{"compound": "B4 MgS", "system": "(11-20) face, t_film = 18.1 Å", "method": "r²SCAN+D4", "ionisation energy [eV]": 6.78}
{"compound": "SrMg2Bi2", "space_group": "C2/m, no. 12", "system": "(110) face, t_film = 9.0 Å", "method": "v2-sregTM", "ionisation energy [eV]": 4.46}
{"compound": "W3Mo2S5Se5", "space_group": "Cm, no. 8", "system": "2D sheet, layer count 1", "method": "optB88-vdW", "remark": "doubtful", "ionisation energy [eV]": 5.80}
{"compound": "LiScI4", "space_group": "C2/m, no. 12", "system": "2D sheet, layer count 1", "method": "TM", "ionisation energy [eV]": 6.21}
{"compound": "TlAt", "space_group": "Fm-3m, no. 225", "system": "(001) face, t_film = 7.0 Å", "method": "DFT (PBEsol)", "remark": "doubtful: the k-points may have missed a band edge, or a crossing of bands", "ionisation energy [eV]": 5.01}
{"compound": "Mg2Zn3S3Te2", "space_group": "R3m, no. 160", "system": "(11-20) face, t_film = 6.1 Å", "method": "HSEsol", "ionisation energy [eV]": 6.17}
{"compound": "CaO2", "space_group": "Immm, no. 71", "system": "(001) face, t_film = 13.7 Å", "method": "optB88-vdW", "ionisation energy [eV]": 4.22}
{"compound": "Pb3TeO4I2", "space_group": "Amm2", "system": "(010) surface, 8.6 Å film", "method": "HISS+SOC", "ionisation energy [eV]": 6.92}
{"compound": "MgBeSn2As4", "space_group": "I-4", "system": "(100) surface, 14.4 Å film", "method": "r²SCAN+D3(BJ)", "ionisation energy [eV]": 4.82}
{"compound": "TlI3", "space_group": "Pnma, no. 62", "system": "(001) face, t_film = 14.4 Å", "method": "DFT (PBEsol)", "ionisation energy [eV]": 6.08}
{"compound": "CoAlCl6", "system": "neutral Al vacancy (V_Al) in a sheet, 32-site supercell", "method": "HISS", "remark": "doubtful: the cells may be in different spin or electronic states, so their differences needn't come from the stated change", "ionisation energy [eV]": 8.37}
{"compound": "Mg2ZnO3", "space_group": "Cmc2_1, no. 36", "system": "(110) face, t_film = 9.8 Å", "method": "DFT-LDA", "ionisation energy [eV]": 6.13}
{"compound": "PtSeTe", "space_group": "P-3m1, no. 164", "system": "2D sheet, layer count 1", "method": "vdW-DF-C09", "ionisation energy [eV]": 5.01}
{"compound": "HgZn2Te3", "space_group": "I-4m2, no. 119", "system": "(100) face, t_film = 8.8 Å", "method": "HSE06 hybrid DFT", "ionisation energy [eV]": 5.52}
{"compound": "orthorhombic YNiO3 perovskite", "system": "(100) face, t_film = 5.5 Å", "method": "r2SCAN meta-GGA", "ionisation energy [eV]": 5.93}
{"compound": "Cd2SnO4", "space_group": "C2/m, no. 12", "system": "(110) face, t_film = 12.5 Å", "method": "DFT (PBEsol)", "ionisation energy [eV]": 6.47}
{"compound": "MgCdSe2", "space_group": "Cm", "system": "(010) surface, 4.3 Å film", "method": "r2SCAN meta-GGA", "ionisation energy [eV]": 6.37}
{"compound": "WMoS3Te", "space_group": "Pm", "system": "sheet, 1 layer", "method": "DFT-LDA", "remark": "doubtful", "ionisation energy [eV]": 5.23}
{"compound": "Cu2ZrS3", "space_group": "P2_1/m, no. 11", "system": "2D sheet, layer count 3", "method": "DFT-LDA", "ionisation energy [eV]": 5.59}
{"compound": "BaSrMgAs2", "space_group": "Cmc2_1, no. 36", "system": "(100) face, t_film = 6.8 Å", "method": "r2SCAN meta-GGA", "ionisation energy [eV]": 3.47}
{"compound": "CsBr3", "space_group": "R-3m, no. 166", "system": "(11-20) face, t_film = 16.0 Å", "method": "r²SCAN+D3(BJ)-ATM+SOC", "ionisation energy [eV]": 6.37}
{"compound": "SrLaCuSe3", "space_group": "P2_1/m, no. 11", "system": "(010) face, t_film = 4.1 Å", "method": "SG4", "ionisation energy [eV]": 4.76}
{"compound": "Tl2PtCl6", "space_group": "Fm-3m, no. 225", "system": "(111) face, t_film = 16.8 Å", "method": "HSE12s", "ionisation energy [eV]": 7.79}
{"compound": "Pb4GeTe5", "space_group": "R-3m, no. 166", "system": "(11-20) face, t_film = 4.5 Å", "method": "r2SCAN meta-GGA", "ionisation energy [eV]": 4.82}
{"compound": "YScN2", "space_group": "I4_1/amd, no. 141", "system": "(110) face, t_film = 13.3 Å", "method": "AM05", "ionisation energy [eV]": 2.74}
{"compound": "LaSeO3F", "space_group": "P2_1/m, no. 11", "system": "(001) face, t_film = 20.1 Å", "method": "r2SCAN meta-GGA", "ionisation energy [eV]": 5.49}
{"compound": "Rb4HfTe4", "space_group": "I-42m, no. 121", "system": "(110) face, t_film = 15.7 Å", "method": "r2SCAN meta-GGA", "ionisation energy [eV]": 4.32}
{"compound": "Ca2Ta2O7", "space_group": "C2/m, no. 12", "system": "(110) face, t_film = 5.4 Å", "method": "DFT (PBEsol)", "ionisation energy [eV]": 6.84}
{"compound": "PtSe2", "space_group": "R-3m, no. 166", "system": "2D sheet, layer count 3", "method": "rVV10", "ionisation energy [eV]": 5.09}
{"compound": "CuB2C8N8", "space_group": "C2/m, no. 12", "system": "2D sheet, layer count 1", "method": "r²SCAN+D3(BJ)", "ionisation energy [eV]": 9.01}
{"compound": "GdTe2", "space_group": "P4/nmm", "system": "(100) surface, 8.8 Å film", "method": "DFT (PBEsol)", "ionisation energy [eV]": 4.94}
{"compound": "In2TeSe", "system": "sheet", "method": "HSE12s", "remark": "doubtful", "ionisation energy [eV]": 6.23}